Q: What does ωB97M-V//ωB97X-D3(BJ) give for the gas-phase dissociation BMe2(OH)⁺ → BMe2⁺ + OH (remark: not checked against measurements)?
A: The dissociation energy at 0 K is 2.40 eV.

Q: What does ωB97M-V//ωB97X-D3(BJ) give for the gas-phase dissociation IrO2F⁺ → IrO2⁺ + F (remark: not checked against measurements)?
A: The dissociation energy at 0 K is 3.68 eV.

Q: What does ωB97M-V//ωB97X-D3(BJ) give for the gas-phase dissociation GaMe2(CH2tBu)⁺ → GaMe(CH2tBu)⁺ + CH3 (remark: not checked against measurements)?
A: The dissociation energy at 0 K is 0.78 eV.

Q: What does ωB97M-V//ωB97X-D3(BJ) give for the gas-phase reaction NbS$_{2}$⁻ → NbS + S⁻ (remark: not checked against measurements)?
A: The dissociation energy at 0 K is 4.99 eV.

Task: estimate the ωB97M-V//ωB97X-D3(BJ) result for the gas-phase dissociation InBr3(CO)⁺ → InBr3⁺ + CO (remark: not checked against measurements).
Answer: dissociation energy at 0 K 0.60 eV

Task: estimate the ωB97M-V//ωB97X-D3(BJ) result for the gas-phase dissociation AuCl(CO)⁻ → AuCl⁻ + CO (remark: not checked against measurements).
Answer: dissociation energy at 0 K 0.93 eV

Q: What does ωB97M-V//ωB97X-D3(BJ) give for the gas-phase reaction MoO$_{2}$Br$_{2}$⁻ → MoO$_{2}$Br + Br⁻ (remark: not checked against measurements)?
A: The dissociation energy at 0 K is 3.07 eV.

Q: What does ωB97M-V//ωB97X-D3(BJ) give for the gas-phase dissociation Mg(NH2)(NEt2)⁺ → Mg(NEt2) + NH2⁺ (remark: not checked against measurements)?
A: The dissociation energy at 0 K is 7.77 eV.

Q: What does ωB97M-V//ωB97X-D3(BJ) give for the gas-phase dissociation Ir(hfac)(CO)2⁻ → Ir(hfac)(CO)⁻ + CO (hfac: hexafluoroacetylacetonato) (remark: not checked against measurements)?
A: The dissociation energy at 0 K is 2.44 eV.

Task: estimate the ωB97M-V//ωB97X-D3(BJ) result for the gas-phase reaction TiCl$_{3}$(NSi$_{2}$H$_{6}$)⁻ → TiCl$_{2}$(NSi$_{2}$H$_{6}$) + Cl⁻ (remark: not checked against measurements).
Answer: dissociation energy at 0 K 3.04 eV

Q: What does ωB97M-V//ωB97X-D3(BJ) give for the dissociation of gas-phase SnCl$_{4}$⁺ into SnCl$_{3}$⁺ and Cl (remark: not checked against measurements)?
A: The dissociation energy at 0 K is 0.96 eV.

Task: estimate the ωB97M-V//ωB97X-D3(BJ) result for the dissociation of isolated LiH⁻ to the Li⁻ + H limit (remark: not checked against measurements; more diffuse functions might bind the anion more).
Answer: dissociation energy at 0 K 2.16 eV

Task: estimate the ωB97M-V//ωB97X-D3(BJ) result for the gas-phase dissociation Mo(NtBu)(OH)⁺ → Mo(OH) + NtBu⁺ (rearranged) (remark: not checked against measurements).
Answer: dissociation energy at 0 K 3.76 eV

Q: What does ωB97M-V//ωB97X-D3(BJ) give for the gas-phase dissociation Ge(OH)(hfac)⁺ → Ge(hfac)⁺ + OH (hfac: hexafluoroacetylacetonato) (remark: not checked against measurements)?
A: The dissociation energy at 0 K is 1.73 eV.

Q: What does ωB97M-V//ωB97X-D3(BJ) give for the gas-phase dissociation GeH3(NMe2)⁺ → GeH2(NMe2)⁺ + H (remark: not checked against measurements)?
A: The dissociation energy at 0 K is 2.07 eV.

Task: estimate the ωB97M-V//ωB97X-D3(BJ) result for the gas-phase dissociation InHBr⁺ → InBr + H⁺ (remark: not checked against measurements).
Answer: dissociation energy at 0 K 7.06 eV